{"formula": "C28H18Eu2N4O16S2", "sg": "P-1", "xc": "r²SCAN+rVV10", "4f-projected electron count per Eu site in the occupied bands": 6.2, "centre of gravity of the occupied Eu 4f states with respect to the Fermi energy [eV]": -1.27, "2p-projected electron count per C site in the occupied bands": 2.6, "centre of gravity of the occupied C 2p states with respect to the Fermi energy [eV]": -5.07, "2p-projected electron count per O site in the occupied bands": 4.8, "centre of gravity of the occupied O 2p states with respect to the Fermi energy [eV]": -3.67}
{"formula": "K2Cu3As4O12", "sg": "C2/m", "xc": "r²SCAN+U", "3p-projected electron count per K site in the occupied bands": 6.0, "mean energy of the filled potassium 3p states measured from the valence band edge [eV]": -11.60, "3d-projected electron count per Cu site in the occupied bands": 9.2, "mean energy of the filled copper 3d states measured from the valence band edge [eV]": -3.28, "4s-projected electron count per As site in the occupied bands": 0.9, "mean energy of the filled arsenic 4s states measured from the valence band edge [eV]": -7.60}
{"formula": "Sr2CuIn7", "sg": "P-4m2, no. 115", "xc": "DFT (r2SCAN)", "3d-projected electron count per Cu site in the occupied bands": 9.8, "centre of gravity of the occupied Cu 3d states with respect to the Fermi energy [eV]": -2.65, "5s-projected electron count per In site in the occupied bands": 1.1, "centre of gravity of the occupied In 5s states with respect to the Fermi energy [eV]": -5.93, "5p-projected electron count per In site in the occupied bands": 2.4, "centre of gravity of the occupied In 5p states with respect to the Fermi energy [eV]": -2.89}
{"formula": "SrMg2In4", "sg": "I4/mmm, no. 139", "xc": "DFT (r2SCAN)", "5s-projected electron count per In site in the occupied bands": 1.4, "centre of gravity of the occupied In 5s states with respect to the Fermi energy [eV]": -5.47, "5p-projected electron count per In site in the occupied bands": 2.6, "centre of gravity of the occupied In 5p states with respect to the Fermi energy [eV]": -2.74}
{"formula": "PbFe(TeO3)2", "sg": "C2/c, no. 15", "xc": "r²SCAN+U+rVV10", "5s-projected electron count per Te site in the occupied bands": 1.3, "mean energy of the filled tellurium 5s states measured from the valence band edge [eV]": -9.27, "5p-projected electron count per Te site in the occupied bands": 2.0, "mean energy of the filled tellurium 5p states measured from the valence band edge [eV]": -5.26, "2p-projected electron count per O site in the occupied bands": 5.0, "mean energy of the filled oxygen 2p states measured from the valence band edge [eV]": -3.75}
{"formula": "LiCuP4O12", "sg": "Cc, no. 9", "xc": "DFT (r2SCAN)", "3d-projected electron count per Cu site in the occupied bands": 9.0, "mean energy of the filled copper 3d states measured from the valence band edge [eV]": -2.43, "3p-projected electron count per P site in the occupied bands": 1.1, "mean energy of the filled phosphorus 3p states measured from the valence band edge [eV]": -5.84, "2p-projected electron count per O site in the occupied bands": 5.0, "mean energy of the filled oxygen 2p states measured from the valence band edge [eV]": -3.11}
{"formula": "YRhAg2", "sg": "P4/mmm, no. 123", "xc": "DFT (r2SCAN)", "4d-projected electron count per Y site in the occupied bands": 2.1, "centre of gravity of the occupied Y 4d states with respect to the Fermi energy [eV]": -3.38, "4d-projected electron count per Rh site in the occupied bands": 8.6, "centre of gravity of the occupied Rh 4d states with respect to the Fermi energy [eV]": -2.58, "4d-projected electron count per Ag site in the occupied bands": 9.8, "centre of gravity of the occupied Ag 4d states with respect to the Fermi energy [eV]": -5.75}
{"formula": "CeAg2In", "sg": "Fm-3m", "xc": "DFT (r2SCAN)", "5d-projected electron count per Ce site in the occupied bands": 2.5, "centre of gravity of the occupied Ce 5d states with respect to the Fermi energy [eV]": -2.16, "4f-projected electron count per Ce site in the occupied bands": 1.1, "centre of gravity of the occupied Ce 4f states with respect to the Fermi energy [eV]": -0.34, "4d-projected electron count per Ag site in the occupied bands": 9.7, "centre of gravity of the occupied Ag 4d states with respect to the Fermi energy [eV]": -4.94}
{"formula": "CaLaPd8B2", "sg": "P6/mmm", "xc": "DFT (r2SCAN)", "5d-projected electron count per La site in the occupied bands": 1.9, "centre of gravity of the occupied La 5d states with respect to the Fermi energy [eV]": -2.49, "4f-projected electron count per La site in the occupied bands": 0.2, "centre of gravity of the occupied La 4f states with respect to the Fermi energy [eV]": -1.94, "4d-projected electron count per Pd site in the occupied bands": 9.3, "centre of gravity of the occupied Pd 4d states with respect to the Fermi energy [eV]": -3.22}
{"formula": "La2RhPdGe4", "sg": "Amm2, no. 38", "xc": "DFT (r2SCAN)", "5d-projected electron count per La site in the occupied bands": 2.1, "centre of gravity of the occupied La 5d states with respect to the Fermi energy [eV]": -2.42, "4f-projected electron count per La site in the occupied bands": 0.2, "centre of gravity of the occupied La 4f states with respect to the Fermi energy [eV]": -1.71, "4d-projected electron count per Rh site in the occupied bands": 8.3, "centre of gravity of the occupied Rh 4d states with respect to the Fermi energy [eV]": -2.78}
{"formula": "Sr2Pt4Ge3Sb", "sg": "P-4m2, no. 115", "xc": "DFT (r2SCAN)", "5d-projected electron count per Pt site in the occupied bands": 9.1, "centre of gravity of the occupied Pt 5d states with respect to the Fermi energy [eV]": -3.69, "4s-projected electron count per Ge site in the occupied bands": 1.6, "centre of gravity of the occupied Ge 4s states with respect to the Fermi energy [eV]": -8.95, "4p-projected electron count per Ge site in the occupied bands": 3.0, "centre of gravity of the occupied Ge 4p states with respect to the Fermi energy [eV]": -3.73}
{"formula": "Y6Sn2BiSe3", "sg": "C2/m, no. 12", "xc": "r²SCAN+rVV10", "4d-projected electron count per Y site in the occupied bands": 2.0, "centre of gravity of the occupied Y 4d states with respect to the Fermi energy [eV]": -2.94, "5s-projected electron count per Sn site in the occupied bands": 1.3, "centre of gravity of the occupied Sn 5s states with respect to the Fermi energy [eV]": -7.38, "5p-projected electron count per Sn site in the occupied bands": 3.2, "centre of gravity of the occupied Sn 5p states with respect to the Fermi energy [eV]": -1.73}